Calculated properties

[MS-B86bl] Ni₄N (nickel nitride) (space group Pm3̄m), +1.2% biaxial strain in the (001) plane (remark: doubtful: the cells may be in different spin or electronic states, so their differences needn't come from the stated change): magnetic moment = 0.35 μB/atom
[WC] Sr-Pt-Hg compound SrPt₂Hg₃ (space group P6/mmm) (remark: doubtful: it includes the strain energy of another functional's geometry): heat of formation = -0.37 eV atom⁻¹